Simulation summary

With MN15-L, we obtain for ordered LiTaSe0.5Te1.5 [P3m1, No. 156] an electron effective mass m* of 0.44 m₀.

Calculations on MgTi3Fe8 [R3m, No. 160] with EAM (force field) yield a cell volume per atom of 13.7 Å3/atom.

With rev-vdW-DF2, we obtain for MgGeO2 [I4mm, No. 107] a theoretical density of 3.574 g/cm^3, an average nearest-neighbor distance ⟨dNN⟩ of 2.004 Å, a unit cell dimension a of 3.715 Å, a unit-cell edge length c of 8.679 Å and a mean bond length between the Ge site and its 4 nearest neighbours of 2.049 Å.

Calculations on AuNCO [Cmcm, No. 63] with r2SCAN+rVV10 yield a cell volume per atom of 15.1 Å3/atom.

With r2SCAN+D3(BJ), we obtain for vanadium(V) oxide arsenate [P4/nmm, No. 129] (using the VPO5 cell parameters) a calculated minimum direct energy gap of 2.489 eV.

Calculations on Ba2AcLaO4I2 [Cm] with DFT (PBEsol) (remark: doubtful) yield an electron effective mass m* of 0.48 m₀.

With SevenNet-l3i5 (machine-learned potential), we obtain for W2CoAg [Pmm2, No. 25] a cell volume per atom of 15.2 Å3/atom.

Calculations on dimagnesium silicate [P-3m1, No. 164] ([1-100] axis strained uniaxially by -1.5%) with DFT (PBEsol) yield a median of the energy distribution of optical transitions of 11.85 eV, a strain energy per atom of 1.170 meV atom⁻¹ and a tension-positive uniaxial stress of -2.231 GPa.

Calculations on CoNi5Si6 [Pmm2, No. 25] with DFT-LDA yield a near-Fermi-level density of states (DOS, window half-width ≈ 0.4 eV) of 0.277 states/eV per atom.

Calculations on Nb [Im-3m] (+3.6% shear strain between [110] and [001]) with PET-OMat-S (machine-learned potential) yield a strain energy per atom of -0.433 meV atom⁻¹ and a τ_shear of -0.135 GPa.

With SevenNet-l3i5 (machine-learned potential), we obtain for CuGeP2 [I-42d, No. 122] a cell volume per atom of 19.2 Å3/atom.

With HSE06 hybrid DFT, we obtain for Cu7Ag [Fm-3m, No. 225] a cell volume per atom of 12.8 Å3/atom.